Computed values

WC-type VN (space group No. 187), (11-20) surface, 4.1 Å film by DFT-PBE -> DOS within ~0.2 eV of E_F 1.079 states/eV per atom
GdCo₃B₂ (space group No. 191), B-site C (C_{B}), 25% C by DFT (LDA) (remark: doubtful) -> DOS within ~0.4 eV of E_F 0.471 states/eV per atom, total spin moment per cell 0.039 μ_B, maximum spin magnetic moment on a single atom 6.855 μ_B, electron spin polarization in an energy window around E_F 5.16 %
HfCoNiSi₂ (space group No. 119), Si-site As (As_{Si}), 1 in 10 by DFT-PBEsol -> lattice parameter a 3.699 angstrom, length of lattice vector c 9.658 angstrom, mean dopant–neighbour distance over the 5 closest atoms 2.301 angstrom, lattice volume change on a per-atom basis 0.745 %
LaTaO₄ (space group No. 13) by DFT-PBEsol -> enthalpy of formation -3.3 eV per atom
orthorhombic LaGaO₃, (100) surface, 8.3 Å film by DFT-PBEsol -> surface energy 1.2 J/m²
LaLuO₃ (space group No. 156), (11-20) surface, 7.5 Å film by LAK -> E_vac − E_VBM 4.4 eV
Zn₂NCl (space group No. 33), (010) surface, 7.3 Å film by DFT-PBEsol -> E_vac − E_VBM 6.3 eV
CdI2-type NiO₂, neutral F interstitial (Fᵢ), 27-atom cell by PBE+D3(BJ) -> total spin moment per cell 0.968 μ_B, maximum spin magnetic moment on a single atom 0.175 μ_B
NbMoS4 (space group Cm), As substituting for S (site 1 of 4), 1 in 24 by r2SCAN+D3(BJ) -> substitution energy E_sub 2.1 eV
HfC (space group No. 71) by DFT-PBEsol -> DOS within ~0.4 eV of E_F 0.148 states/eV per atom, isotropically averaged Drude plasma energy 3.542 eV, ρ × λ (directional average) 27.16 10⁻¹⁶ Ω m²
InAl₂As₃ (space group No. 156), (11-20) surface, 6.2 Å film by HSE06@PBE -> E_vac − E_VBM 5.6 eV
ordered Hf₀.₅Zr₀.₅SiO₄ (space group No. 8), Si-site vanadium (site 2 of 2), 25% V by vdW-DF-C09 -> total spin moment per cell 1 μ_B, maximum spin magnetic moment on a single atom 0.920 μ_B